DFT results

compound & space group & theory & result \\
\hline
Ti2O3 & Cc & r2SCAN+U & largest local spin moment inside an integration sphere 0.67 μB; splitting between spin-up and spin-down bands averaged over the top 1 eV of filled states 0.041 eV; mean spin splitting ⟨ΔE$_s$⟩ of the empty bands (lowest 1 eV) 0.040 eV \\
rhombohedral Pt$_3$RhTe$_8$ & R-3m, #166 & r2SCAN+rVV10 & V$_{zz}$ at the Rh nucleus 4.23 ×10²¹ V/m²; asymmetry parameter of the electric field gradient at Rh 0.00 \\
trigonal Ti$_2$Pd$_3$In & P-3m1, #164 & DFT (r2SCAN) & absorption cross section per unit volume of a small sphere in water from 400 to 700 nm 14 μm²/μm³; absorption cross section per unit volume of a small sphere in water from 700 to 1350 nm 6.7 μm²/μm³ \\
orthorhombic Mg$_{14}$NiCoO$_{16}$ & Pmmm, #47 & hybrid DFT (HSE06) & computed energy band gap 4.62 eV \\
monoclinic Cu$_3$PdCl$_8$ & C2/m, #12 & hybrid DFT (HSE06) & computed energy band gap 2.32 eV \\
monoclinic Mg$_2$NbPd$_3$Sb$_3$ & Cc, #9 & DFT (r2SCAN) & computed energy band gap 0.54 eV \\
monoclinic Na$_3$AcSb$_2$Se$_6$ & C2/m, #12 & r2SCAN+rVV10 & ΔH$_f$ -1.15 eV atom⁻¹ \\
rhombohedral AgSn$_4$Se$_8$ & R-3m, #166 & r2SCAN+rVV10 & unscreened Drude ħω_p 2.72 eV; lowest principal unscreened plasma frequency 2.13 eV; lowest plasmon excitation energy 1.00 eV; interband absorption edge 0.46 eV; photon-energy span of the clear window above the plasmon 0.00 eV; α$_s$ (opaque sample) 70 % \\